Computed values

When tetragonal Mg₂Ti₂Pd (I4/mmm, no. 139) is calculated with DFT (PBEsol), the C33 is 135.0 GPa, the C44 is 62.04 GPa, the Poisson's ratio νH in the Hill approximation is 0.292, the isotropic aggregate VP is 5.279 km s⁻¹, the S-wave velocity of the polycrystalline material is 2.863 km s⁻¹ and the ΘD (elastic) is 364.7 K. When NbGeP (P4/nmm) is calculated with DFT (PBEsol), the formation enthalpy is -0.61 eV/atom. We ran DFT (r2SCAN) on orthorhombic ZrTiHfN₃ (Imm2, no. 44) and found that its formation enthalpy is -1.89 eV/atom. When cubic RuGe (Pm-3m, no. 221) is calculated with DFT (r2SCAN), the K0 is 231 GPa. When monoclinic Mg₃Nb₂O₈ (C2/m, no. 12) (-1.5% uniaxial deformation along [001]) is calculated with HSE06+BSE, the binding energy of the first direct exciton is 1.706 eV, the energy of the first bright exciton is 4.810 eV and the n_BSE(589 nm) is 1.961. We ran TM on rhombohedral Mg₂AsH (R-3m, no. 166) and found that its atomic volume is 21.5 Å³ per atom. When orthorhombic MgLa₂O₄ (Imma, no. 74) is calculated with DFT (PBEsol), the calculated minimum vertical band gap is 3.166 eV. When tetragonal zinc orthosilicate (Zn₂SiO₄) (I-42m, no. 121) is calculated with DFT (r2SCAN), the directionally averaged hole effective mass (harmonic mean) is 1.758 m_e. We ran DFT (PBEsol) on orthorhombic V₂Al (Cmcm, no. 63) and found that its formation enthalpy is -0.14 eV/atom. We ran r2SCAN+rVV10 on rhombohedral Li₂MoBr₆ (R-3, no. 148) and found that its formation enthalpy is -1.35 eV/atom. When orthorhombic Hf₂TiCoV₄Ge₄ (Amm2, no. 38) (pressurized to 10 GPa) is calculated with DFT (PBEsol) (remark: without LO-TO splitting), the highest-frequency Γ mode without LO–TO splitting is 370 1/cm. We ran r2SCAN+D3(BJ) on skippenite (Bi2Se2Te) (R-3m) (+0.75% biaxial strain in the (0001) plane) and found that its lowest zone-center optical phonon frequency (negative if imaginary) is 41.69 1/cm. When tetragonal AlGaSe₅ (I-4, no. 82) is calculated with hybrid DFT (HSE06) (remark: doubtful), the directionally averaged hole effective mass (harmonic mean) is 0.644 m_e. We ran PET-OMat-S (machine-learned potential) on BaTiV2O8 (P-3m1) and found that its lowest zone-center optical phonon frequency (negative if imaginary) is 29.19 1/cm. We ran DFT (r2SCAN) on W2MoSi (Ama2) (on the lattice of V2MoSi) and found that its D(E) averaged from about 0.2 eV below to about 0.2 eV above EF is 0.375 states/eV per atom. When CsRbLa2O4 (P-6m2) is calculated with DFT (r2SCAN), the average electron effective mass is 0.64 m_e.